DFT results

LDA gives a sheet of Sb2SeTe2 (remark: doubtful) an electron affinity of 4.30 eV. GW (G₀W₀@PBE) predicts that ordered Sn$_{0.25}$Si$_{0.5}$Ge$_{0.25}$O$_{2}$ [No. 2] has a calculated band gap of 4.82 eV.